Simulation summary

Ge(111) with a monolayer of H (one on each outermost Ge atom), etch step (*Ge)SiHCl2 → *GeH + SiCl2(g) (SiCl2 leaving), 1.25 nm² cell
functional: r²SCAN+rVV10
zero-point correction to the activation barrier: -0.07 eV
zero-point correction to the reaction energy to the separated products: -0.08 eV

H-terminated Si(100)-(2×1) with one H per dimer atom, reaction Si-H* + ZrI4 → Si-ZrI3* + HI (ligand exchange on a hydrogen-ended surface), 1.18 nm² cell
functional: r²SCAN+rVV10
vibrational zero-point contribution to the energy barrier from the adsorbed state: -0.10 eV
ZPE contribution to the barrier height measured from the separated reactants: -0.09 eV
ZPE correction to E$_{ads}$ (before reaction): 0.01 eV
ZPE correction to the reaction energy from separated reactants to separated products: -0.08 eV

α-quartz SiO2(10-10) with 7.6 vicinal silanols per nm², etch step (*O)Si(OH)3 + H2O(g) → *OH + Si(OH)4(g) (H2O breaking the last Si-O back bond; once the site has reacted with 2 H2O), 1.31 nm² cell
functional: r²SCAN+rVV10
zero-point energy term ΔZPE in the reaction barrier from the adsorbed state: -0.09 eV
zero-point vibrational energy (ZPVE) contribution to the transition state energy relative to isolated reactants: 0.04 eV
ZPE correction to E$_{ads}$ (before reaction): 0.13 eV
ZPE correction to the reaction energy (separated reactants → separated products): 0.01 eV

amorphous Si$_2$N$_2$O with 1.7 × 10¹⁴ NH$_2$/cm², 3.4 × 10¹⁴ OH/cm² and 3.4 × 10¹⁴ NH/cm², etch step (*O)Si(OH)3 + H2O(g) → *OH + Si(OH)4(g) (H2O breaking the last Si-O back bond, with a neighbouring group of the surface as the proton's relay; once the site has reacted with 2 H2O), at the Si that starts bonded to O at 1.62, O at 1.63, O at 1.63 and O at 1.68 Å, whose 1.68 Å bond breaks, 1.18 nm² cell
functional: r²SCAN+rVV10
remark: one patch of a glass that a learned potential made; one site of one small amorphous model; the saddle covers only a later part of the step; the surface is metastable, as it has a lower form
zero-point energy term ΔZPE in the reaction barrier from the adsorbed state: -0.09 eV
zero-point vibrational energy (ZPVE) contribution to the transition state energy relative to isolated reactants: 0.00 eV

amorphous Si3N4 with 4.3 NH2 and 4.3 NH per nm², etch step (*N)3SiF + HF(g) → (*N)2SiF2 + *NH (HF breaking the Si-N back bond, with a neighbouring group of the surface as the proton's relay), at the Si that starts bonded to F at 1.60, N at 1.73, N at 1.76 and N at 1.78 Å, whose 1.78 Å bond breaks, 1.16 nm² cell
functional: r²SCAN+rVV10
remark: one patch of a glass that a learned potential made; one site of one small amorphous model; the surface is metastable, as it has a lower form
zero-point energy term ΔZPE in the reaction barrier from the adsorbed state: -0.02 eV
zero-point vibrational energy (ZPVE) contribution to the transition state energy relative to isolated reactants: 0.04 eV
ZPE correction to E$_{ads}$ (before reaction): 0.06 eV